Computed values

crystal, symmetry, functional, result
Ba3Mg3Ag8, Immm, DFT-r2SCAN, closest Mg–Ag contact distance 2.82 Å; closest Ba–Ag contact distance 3.40 Å
monoclinic Al2PtPd8, "C2/m, No. 12", DFT-r2SCAN, closest Pd–Al contact distance 2.53 Å; closest Pd–Pt contact distance 2.64 Å
triclinic Zn2MgBi3O8, "P-1, No. 2", DFT-r2SCAN, closest Zn–O contact distance 1.89 Å; closest Mg–O contact distance 2.06 Å; closest Bi–O contact distance 2.08 Å
Ni3Ti-type Pt3Zr, -, DFT-r2SCAN, smallest platinum–platinum separation d_min 2.78 Å; closest Zr–Pt contact distance 2.84 Å
TlCrP2Se7, C2, r2SCAN+rVV10, closest P–Se contact distance 2.18 Å; closest Cr–Se contact distance 2.53 Å; closest Tl–Se contact distance 3.45 Å
Sc3MnAl3Ge2, P-62m, DFT-r2SCAN, closest Mn–Al contact distance 2.57 Å; closest Al–Ge contact distance 2.61 Å; closest Sc–Mn contact distance 2.78 Å
rhombohedral Cd3CeCs2F12, "R-3m, No. 166", DFT-r2SCAN, closest Ce–F contact distance 2.16 Å; closest Cd–F contact distance 2.18 Å; closest Cs–F contact distance 3.07 Å
triclinic ZrSrLi2Cl8, "P-1, No. 2", r2SCAN+rVV10, closest Li–Cl contact distance 2.32 Å; closest Zr–Cl contact distance 2.44 Å; closest Sr–Cl contact distance 2.83 Å
orthorhombic AlZn2Sc3, "Cmmm, No. 65", DFT-r2SCAN, closest Sc–Zn contact distance 2.86 Å; closest Sc–Al contact distance 2.90 Å
orthorhombic AlCdNaF6, "Pnma, No. 62", DFT-r2SCAN, closest Al–F contact distance 1.76 Å; closest Cd–F contact distance 2.25 Å; closest Na–F contact distance 2.27 Å
tetragonal Al8Fe4Y, "I4/mmm, No. 139", DFT-r2SCAN, smallest iron–iron separation d_min 2.50 Å; closest Fe–Al contact distance 2.52 Å; closest Y–Al contact distance 2.98 Å
orthorhombic Er3B5O12, "Pmna, No. 53", DFT-r2SCAN, closest B–O contact distance 1.40 Å; closest Er–O contact distance 2.17 Å
orthorhombic GaAu2Cu3, "Cmmm, No. 65", DFT-r2SCAN, closest Cu–Ga contact distance 2.58 Å; closest Cu–Au contact distance 2.64 Å
monoclinic MnPb2Br6, "C2/m, No. 12", r2SCAN+U+rVV10, closest Mn–Br contact distance 2.69 Å; closest Pb–Br contact distance 2.91 Å
tetragonal Ni14MoW, "P4/mmm, No. 123", DFT-r2SCAN, smallest nickel–nickel separation d_min 2.47 Å; closest Mo–Ni contact distance 2.51 Å; closest W–Ni contact distance 2.51 Å
tetragonal Sn2AlY2, "P4/mbm, No. 127", DFT-r2SCAN, smallest tin–tin separation d_min 2.86 Å; closest Al–Sn contact distance 2.88 Å; closest Y–Sn contact distance 3.03 Å
tetragonal In5Sc2La2Ca, "P4/mbm, No. 127", DFT-r2SCAN, closest Sc–In contact distance 2.94 Å; closest La–Sc contact distance 3.06 Å; closest Ca–In contact distance 3.30 Å
triclinic C16H13N3S, "P-1, No. 2", r2SCAN+rVV10, closest H–N contact distance 1.01 Å; closest C–H contact distance 1.08 Å; closest C–N contact distance 1.16 Å; smallest carbon–carbon separation d_min 1.39 Å; closest C–S contact distance 1.76 Å
orthorhombic Ir5La2Ge3, "Ibam, No. 72", DFT-r2SCAN, closest Ir–Ge contact distance 2.44 Å; closest La–Ir contact distance 3.17 Å
hexagonal GaCd2Pd, "P6_3/mmc, No. 194", DFT-r2SCAN, closest Pd–Ga contact distance 2.54 Å; smallest cadmium–cadmium separation d_min 2.89 Å
orthorhombic HgAgNaCl4, "Imma, No. 74", r2SCAN+rVV10, closest Hg–Cl contact distance 2.47 Å; closest Ag–Cl contact distance 2.63 Å; closest Na–Cl contact distance 2.73 Å
SrAu2Zn2In, P-3m1, DFT-r2SCAN, closest Au–Zn contact distance 2.59 Å; closest Zn–In contact distance 2.99 Å; closest Sr–Au contact distance 3.41 Å
monoclinic Tc2VO8, "C2/m, No. 12", r2SCAN+rVV10, closest Tc–O contact distance 1.70 Å; closest V–O contact distance 1.94 Å
monoclinic KBrF5, "C2/c, No. 15", DFT-r2SCAN, closest Br–F contact distance 1.87 Å; closest K–F contact distance 2.75 Å